Simulation summary

## Ca-La-Sc compound Ca2LaSc in P4mm
DFT-LDA results
remark: doubtful
mean Fermi velocity ⟨v_F⟩: 1.596 10⁵ m/s